{"compound": "Y₂Fe₂Al₂C", "space_group": "C2/m, No. 12", "method": "r2SCAN meta-GGA", "average QTAIM atomic volume of Y [Å3]": 15.6, "average QTAIM atomic volume of Fe [Å3]": 17.8, "average QTAIM atomic volume of Al [Å3]": 20.1, "average QTAIM atomic volume of C [Å3]": 14.1}
{"compound": "CrMn₅Fe₂", "space_group": "I4/mmm, No. 139", "method": "r2SCAN meta-GGA", "average QTAIM atomic volume of Cr [Å3]": 12.8, "average QTAIM atomic volume of Mn [Å3]": 13.0, "average QTAIM atomic volume of Fe [Å3]": 14.0}
{"compound": "CaMnO₂", "space_group": "Fd3̄m, No. 227", "method": "r2SCAN+U", "average QTAIM atomic volume of Ca [Å3]": 11.0, "average QTAIM atomic volume of Mn [Å3]": 10.3, "average QTAIM atomic volume of O [Å3]": 13.9}
{"compound": "Ba₂InWO₆", "space_group": "I4/mmm, No. 139", "method": "r2SCAN+U", "average QTAIM atomic volume of Ba [Å3]": 21.9, "average QTAIM atomic volume of In [Å3]": 10.9, "average QTAIM atomic volume of W [Å3]": 9.5, "average QTAIM atomic volume of O [Å3]": 13.0}
{"compound": "Ba₂Pr₂Co₄O₁₁", "space_group": "P2/m, No. 10", "method": "r2SCAN+U", "average QTAIM atomic volume of Ba [Å3]": 21.3, "average QTAIM atomic volume of Pr [Å3]": 16.0, "average QTAIM atomic volume of Co [Å3]": 8.3, "average QTAIM atomic volume of O [Å3]": 12.0}
{"compound": "Ce₃WN₆", "space_group": "Cmc2₁, No. 36", "method": "r2SCAN meta-GGA", "average QTAIM atomic volume of Ce [Å3]": 16.6, "average QTAIM atomic volume of W [Å3]": 12.6, "average QTAIM atomic volume of N [Å3]": 14.6}
{"compound": "cubic Rb₂KGaF₆", "method": "r2SCAN meta-GGA", "average QTAIM atomic volume of Rb [Å3]": 26.3, "average QTAIM atomic volume of K [Å3]": 17.2, "average QTAIM atomic volume of Ga [Å3]": 6.4, "average QTAIM atomic volume of F [Å3]": 15.6}
{"compound": "SnGe2Cl6", "space_group": "C2/c", "method": "r2SCAN+rVV10", "average QTAIM atomic volume of Sn [Å3]": 26.8, "average QTAIM atomic volume of Ge [Å3]": 18.7, "average QTAIM atomic volume of Cl [Å3]": 30.2}
{"compound": "Ba(N₃)Br", "space_group": "P2₁/m, No. 11", "method": "r2SCAN meta-GGA", "average QTAIM atomic volume of Ba [Å3]": 25.8, "average QTAIM atomic volume of N [Å3]": 14.3, "average QTAIM atomic volume of Br [Å3]": 35.2}
{"compound": "HgZnO2", "space_group": "Pna21", "method": "r2SCAN meta-GGA", "average QTAIM atomic volume of Hg [Å3]": 23.3, "average QTAIM atomic volume of Zn [Å3]": 11.1, "average QTAIM atomic volume of O [Å3]": 14.5}
{"compound": "BaMg₅Al₂", "space_group": "Immm, No. 71", "method": "r2SCAN meta-GGA", "average QTAIM atomic volume of Ba [Å3]": 31.4, "average QTAIM atomic volume of Mg [Å3]": 13.4, "average QTAIM atomic volume of Al [Å3]": 55.7}
{"compound": "CaPd₆Al₁₂", "space_group": "R3̄m, No. 166", "method": "r2SCAN meta-GGA", "average QTAIM atomic volume of Ca [Å3]": 15.8, "average QTAIM atomic volume of Pd [Å3]": 29.7, "average QTAIM atomic volume of Al [Å3]": 10.7}